Computed values

crystal, case, functional, remark, result
Mo(PF2)(PF3)3(ads) → Mo(PF2)(PF3)2(ads) + PF3(ads) on Mo(110), -, rev-vdW-DF2, "this method missed its lab check; no saddle, as the path falls straight to the products", energy of the proposed path's top above the adsorbed reactant 0.23 eV
reaction Ti(CH3)2Cp2* → Ti(cyclo[CCHCHCHCH])(CH3)2(Cp)* + H* on Si-terminated C54-TiSi2(111) precovered with 3.9 N(CH3)2 per nm², A = 1.82 nm², r2SCAN+rVV10//rev-vdW-DF2, "the same calculation in rev-vdW-DF2 missed its lab check on clean surfaces' barriers; the surface itself rearranges; the layer rearranges into a higher form than its reference, and a lower one may exist; the search may have missed a lower arrangement of the layer; the barrier may be far too high, as the top wasn't joined to the reactant; no saddle, as the path falls straight to the products", energy of the proposed path's top above the adsorbed reactant 2.47 eV; energy of the proposed path's top relative to the gas-phase reactant 1.86 eV
reaction Al(EtCp)(CH3)2* → Al(CH3)2* + (EtCp)* on Al/Ni-terminated NiAl(110), -, r2SCAN+rVV10//rev-vdW-DF2, "the same calculation in rev-vdW-DF2 missed its lab check; an adsorbate's ring lies on the surface, and has nearly left its metal; no saddle was found on the path", energy of the proposed path's top above the adsorbed reactant 0.00 eV
the reaction SiH3Cl* → SiH2Cl* + H* on Ni/Si-terminated NiSi(111) precovered with 1.9 (EtCp) per nm², 1.54 nm² cell, r2SCAN+rVV10//rev-vdW-DF2, "the same calculation in rev-vdW-DF2 missed its lab check on clean surfaces' barriers; an adsorbed state may be short-lived; no saddle, as the path falls straight to the products", energy of the proposed path's top above the adsorbed reactant 0.19 eV
reaction AlH3(N(CH3)3)* → AlH3* + N(CH3)3* on Al/Co-terminated CoAl(110) precovered with 3.3 PF3 per nm², A = 0.91 nm², rev-vdW-DF2, "this method missed its lab check on clean surfaces' barriers; no saddle, and the path may rise further", energy of the proposed path's top above the adsorbed reactant 1.05 eV; energy of the proposed path's top relative to the gas-phase reactant -2.38 eV
formation of W* and Cl* from WCl* on Si-terminated tetragonal WSi2(112) precovered with 14.5 × 10¹⁴ O atoms/cm², A = 1.24 nm², RPBE//rev-vdW-DF2, "the surface itself rearranges; the layer rearranges into a higher form than its reference, and a lower one may exist; the layer has a lower arrangement that the search missed; the barrier may be too high, as the path starts above the reactants' lowest state; may include a further rebuilding of the surface; no saddle, and the path may rise further", energy of the proposed path's top above the adsorbed reactant 1.21 eV
bond scission of adsorbed SiH(CH3)2 that gives Si(CH3)2* and H* on platinum (111), -, r2SCAN+rVV10//rev-vdW-DF2, the same calculation in rev-vdW-DF2 missed its lab check; no saddle was found on the path, energy of the proposed path's top above the adsorbed reactant 0.01 eV